We ran r2SCAN+rVV10 on MoCl5 adsorbed on a full inhibitor layer of 1,3-diisopropylimidazol-2-ylidene (bound by IiPr → C9H15N2* + ½ H2; 1.3 per nm²) on clean W(110) surface (slab cell with a surface area of 1.48 nm²) (remark: the inhibitors move aside, over an unknown barrier) and found that its closest approach of the molecule's Cl to any surface W atom is 2.44 Å, its closest approach of the molecule's Mo to any surface W atom is 2.64 Å, its elevation of the precursor's Mo above the highest non-hydrogen atom of the undisturbed layer is -2.5 Å and its net molecular charge in the adsorbed state (Bader partitioning) is -2.12 e.